Compound & Space group & Functional & Result \\
\hline
rhombohedral BaEuF₄ & R3̄m, No. 166 & DFT (r2SCAN) & formation energy from the elements -4.12 eV atom⁻¹ \\
fluoborite (Mg₃(BO₃)F₃) & - & DFT (r2SCAN) & total magnetic moment per atom 0.00 μ_B/atom \\